Calculated properties

With DFT-r2SCAN, we obtain for P on O's site in InGaZnO4 (P2/m) (Ga and Zn ordered in rows, charge +1, C1 but nearly Cs symmetry, local vibrational mode: the only one, mainly a stretch of O-P) (remark: its lab check passed, but had no case like this; the structure may be metastable in r2SCAN; may lie within the host's longitudinal optical band) a harmonic wavenumber shift Δν for ¹⁸O-for-¹⁶O substitution at one oxygen atom 1.70 Å from the defect's phosphorus of -11.8 cm^-1.
Calculations on an O atom (bonded to 3 In and 1 Zn at 2.02 to 2.20 Å) in amorphous 4:2:3 indium-gallium-zinc oxide (quenched structure 1, no defects) with LAK on r2SCAN geometries (remark: such values missed their lab check; a learned potential made the glass; the sign means little, as η is near 1) yield a ¹⁷O quadrupolar coupling constant C_Q of -2.65 MHz.
Calculations on the reaction Si-O + HBr → Si-Br + H-O of one molecule with one Si-O bond in OSG network (SiCOH) of composition Si22C22O33H66 with as many CH3 groups as silicon atoms (at a typical Si–O–Si linkage of 130°, breaking bond 1.63 Å, target Si bonded to 3 O and 1 C, leaving O to 2 Si) with r2SCAN+rVV10 (remark: the glass is a bond-switching model; rough, as the saddle's unstable mode wasn't resolved) yield a change in zero-point energy from the isolated gas molecule and empty glass to the transition state of 0.13 eV.
Calculations on W_Al at the (110) APB in NiAl (nickel monoaluminide) (Pm-3m, No. 221) (1/2[1-11] shift, after a sideways translation away from the ideal geometry) with RPBE on r2SCAN geometries (remark: not checked against measurements) yield an E_seg at the site nearest the fault plane, negative for binding of -0.244 eV.
Calculations on dissociative electron attachment to gas-phase RhF(OH) forming OH⁻ and RhF with ωB97M-V//ωB97X-D3(BJ) (remark: not checked against measurements) yield a thermochemical threshold Eth(0 K) of 1.59 eV.
Calculations on an ordered alloy with Ge on 1 of 8 Si sites in Si (Fd-3m) (neutral Si7Ge cell of symmetry P-43m, in tension along [111], other stresses relaxed) with DFT-r2SCAN yield a transverse strain perpendicular to the loading direction and to [1-10] at 15% tensile strain of -1.4 %, a transverse strain perpendicular to the loading direction and to [1-10] at 17.5% tensile strain of -1.5 %, a transverse strain perpendicular to the loading direction and to [1-10] at 18.8% tensile strain of -1.6 %, a transverse strain perpendicular to the loading direction and to [1-10] at 20% tensile strain of -1.7 %, a transverse strain perpendicular to the loading direction and to [1-10] at 21.2% tensile strain of -1.6 % and a transverse strain perpendicular to the loading direction and to [1-10] at 22.5% tensile strain of -1.7 %.
Calculations on the gas-phase reaction AlBr3(SMe2) → AlBr3 + Me2S with a collision-limit estimate on PBE0-D3(BJ) (remark: not checked against measurements) yield a log10 of the upper-bound first-order rate constant (s⁻¹) in the high-pressure limit at 200 °C of 4.1, a log10 of the upper-bound first-order rate constant (s⁻¹) in the high-pressure limit at 300 °C of 6.6 and a log10 of the upper-bound first-order rate constant (s⁻¹) in the high-pressure limit at 400 °C of 8.3.
With DFT-r2SCAN, we obtain for a Ga atom (bonded to 5 O at 1.92 to 1.99 Å) (the higher in coupling of 2 such) in non-crystalline Ga2O3 (quenched structure 2, no defects) (remark: such values missed their lab check; a learned potential made the glass) a C_Q (e²qQ/h) of ⁷¹Ga of -13.2 MHz and a ηQ of 0.88.